DFT results

1. trigonal Ba3Nb2TiO9 (space group P-3m1): optB86b-vdW N(E) within ~0.4 eV of E_F 0.239 states/eV per atom
2. V2Ni12Si7 (space group P-3): DFT-PBEsol N(E) within ~0.4 eV of E_F 0.604 states/eV per atom, electron spin polarization in an energy window around E_F 12.28 %, maximum site-projected spin moment 1.600 Bohr magnetons
3. Ti6RuTeSe (space group P-6): DFT-PBEsol N(E) within ~0.4 eV of E_F 0.951 states/eV per atom
4. PuSn2 (space group Cmmm): optB86b-vdW N(E) within ~0.4 eV of E_F 2.253 states/eV per atom, maximum site-projected spin moment 5.255 Bohr magnetons
5. orthorhombic Nb11Ta (space group Cmmm): DFT-r2SCAN N(E) within ~0.4 eV of E_F 1.377 states/eV per atom
6. tetragonal Mg4Sc6HfZr (space group I4/mmm), -2% isotropic strain within the (001) plane: DFT-HSE06 N(E) within ~0.4 eV of E_F 0.735 states/eV per atom, average in-plane stress (σ_xx + σ_yy)/2 (tensile > 0) -1.175 GPa
7. tetragonal V2GaS4 (space group I4_1/amd), +2% [110] uniaxial strain: DFT-HSE06 (remark: doubtful: the cells may be in different spin or electronic states, so their differences needn't come from the stated change) N(E) within ~0.4 eV of E_F 0.189 states/eV per atom, maximum site-projected spin moment 2.079 Bohr magnetons
8. MoCo2Al (space group Fm-3m), spins parallel: DFT (LDA) N(E) within ~0.4 eV of E_F 1.186 states/eV per atom, electron spin polarization in an energy window around E_F -14.18 %, maximum site-projected spin moment 0.767 Bohr magnetons
9. cubic Mo2AuSe4 (space group Fd-3m), at the lattice parameters of Cr2AuSe4: r2SCAN+SOC N(E) within ~0.4 eV of E_F 0.422 states/eV per atom, maximum site-projected spin moment 2.239 Bohr magnetons, magnitude of the largest atomic orbital magnetic moment 0.039 Bohr magnetons
10. trigonal BaScRhO6 (space group P-31c), -3% isotropic strain within the (0001) plane: BEEF-vdW (remark: doubtful: the average over energy may be far from the value at the Fermi level itself, and can even change the other way) N(E) within ~0.4 eV of E_F 0.619 states/eV per atom, electron spin polarization in an energy window around E_F 24.67 %
11. monoclinic Pd8AuGe2 (space group C2/m), -1.5% isotropic strain within the (001) plane: DFT-r2SCAN N(E) within ~0.4 eV of E_F 0.420 states/eV per atom, strain energy 4.013 meV per atom, average in-plane stress (σ_xx + σ_yy)/2 (tensile > 0) -2.717 GPa
12. tetragonal MnCo3Ni12 (space group P4/mmm): BEEF-vdW N(E) within ~0.4 eV of E_F 1.244 states/eV per atom, electron spin polarization in an energy window around E_F -64.84 %, maximum site-projected spin moment 3.295 Bohr magnetons